We ran rVV10 on AuAlS2 in Pccm and found that its mean electron mass is 0.36 m_e. When Co2ZnSn in Fm-3m, #225 is calculated with hybrid DFT (HSE06), the calculated band gap is 0.00 eV. We ran mBEEF on MoRuIrO6 in P3m1 (+1% biaxial strain in the (0001) plane, other dimensions held) and found that its net moment is 0.22 μB/atom. We ran PET-MAD-S 1.6+D3(BJ) (machine-learned potential) on ordered In0.875Al0.125Sb in R3m, #160 and found that its elastic constant C44 is 18.96 GPa, its Poisson's ratio (Hill average) is 0.296, its Vickers hardness (empirical estimate) is 3.265 GPa, its longitudinal speed of sound in a polycrystal is 3.666 km/s, its transverse speed of sound in a polycrystal is 1.972 km/s and its elastic Debye temperature is 203.0 K. When Pb2HgZnTe4 in Pmm2, #25 is calculated with hybrid DFT (HSE06), the lowest optical phonon at the zone centre (negative if imaginary) is 17.32 cm⁻¹. When Al2BiSe in R-3m, #166 is calculated with PET-MAD-S 1.6 (machine-learned potential), the energy of formation is -0.11 eV/atom. When Cs2Pd2PtSe4 in Fmmm, #69 (+0.75% biaxial strain in the (010) plane) is calculated with PBE0, the calculated smallest direct gap is 2.816 eV. We ran HSE06+BSE on SrY2F8 in C2/m, #12 (-1.5% uniaxial strain along [001], other dimensions held) and found that its binding energy of the lowest direct exciton is 1.701 eV, its energy of the lowest bright exciton is 7.824 eV and its refractive index at 589 nm with excitons is 1.638. When NaLiSeO4 in I-4, #82 is calculated with MACE-MPA-0 (machine-learned potential) (remark: without LO-TO splitting), the top optical phonon is 788 cm-1. We ran GW (G₀W₀@HSE06) on SrBa2PbTeSe3 in Pm, #6 and found that its calculated smallest direct gap is 3.355 eV. We ran MACE-MPA-0+D3(BJ) (machine-learned potential) on LuZnPO in R-3m, #166 (remark: without LO-TO splitting) and found that its top optical phonon is 477 cm-1. We ran SevenNet-l3i5 (machine-learned potential) on MgTiCuZn in F-43m (+1% biaxial strain in the (110) plane) and found that its volume is 15.7 Å³/atom. When BaLaNO in R3m is calculated with TM, the mean electron mass is 0.68 m_e. We ran SCAN on L12 NbRu3 and found that its calculated band gap is 0.00 eV. Experimentally, NbRu3 (phase not stated) has a band gap of 0 eV (a metal, no gap). We ran PET-OMAD-S+D3(BJ) (machine-learned potential) on Sb4Te4Se3S in P1, #1 (remark: doubtful) and found that its energy of mixing from SbTeSe and SbTeS in the C2/m structure is 3.383 meV/atom. When YNi4Sn in Cmmm, #65 is calculated with RPA@r2SCAN (remark: doubtful: it includes the strain energy of another functional's geometry), the energy of formation is -0.39 eV/atom.